{"compound": "wurtzite AlN", "space_group": "P63mc", "system": "B on Al's site next to Ca on Al's site, charge +1, spin 1, about C1 symmetry, nucleus: N with 3 Al at 1.88 to 1.95 Å and 1 Ca at 2.92 Å, with the most spin", "method": "PBEsol on HSE06 geometries", "isotropic ¹⁴N hfcc [MHz]": 8.91, "axial part b of the ¹⁴N hyperfine interaction (A∥ = a_iso + 2b) [MHz]": 14.8, "quadrupolar coupling constant C_Q for nitrogen-14 [MHz]": 4.39, "Voronoi atomic spin population ρ [electrons]": 0.690}
{"compound": "wurtzite GaN", "space_group": "P63mc", "system": "interstitial Au, charge +2, spin 1/2, about Cs symmetry, nucleus: N with 4 Ga at 1.92 to 1.95 Å, 2.91 Å from the atom with the most spin, mean of 2 alike", "method": "r2SCAN on HSE06 geometries", "remark": "in a test radical the isotropic part was over 25% off the all-electron value", "isotropic ¹⁴N hfcc [MHz]": 4.45, "axial part b of the ¹⁴N hyperfine interaction (A∥ = a_iso + 2b) [MHz]": 2.02}